First-principles data

trigonal ScGeSb₃Te₇ (P3m1), neutral vacancy on the Te sublattice (site 7 of 7), 36-atom supercell, elemental reference states
functional: r2SCAN+rVV10
formation energy E_f: 1.68 eV